DFT results

compound	system	theory	product bond length r(B–O) for the newly formed bond [Å]	product bond length r(H–O) for the newly formed bond [Å]
(101) surface of α-cristobalite SiO2 with 4.9 Q³ silanols per nm²	reaction O-BH2* + H2O → O-BH(OH)* + H2 (co-reactant's ligand exchange; following O-H* + BH3 → O-BH2* + H2; the grafted B is bonded to one O of the surface), periodic cell with a 1.63 nm² cross section	r2SCAN+rVV10	1.38	0.96